Compound	System	Functional	Remark	Optical charge-transition level from charge -3 to -4, relative to the 4H-SiC VBM [eV]	Relaxation energy after the vertical transition from charge -3 to -4 [eV]	Optical charge-transition level from charge -4 to -3, relative to the 4H-SiC VBM [eV]	Relaxation energy after the vertical transition from charge -4 to -3 [eV]	ΔQ (-3/-4) [amu^½ Å]
Si vacancy (V_Si) near the interface of SiO2 with the polar basal faces of 4H-SiC	interface 1: SiO2 on the (0001) Si-polar face of 4H-SiC, site 3.2 Å into the 4H-SiC, 4 C neighbours	HSE06	one site in one model; one charge is only metastable; this method missed its lab check	3.65	0.40	2.89	0.36	0.8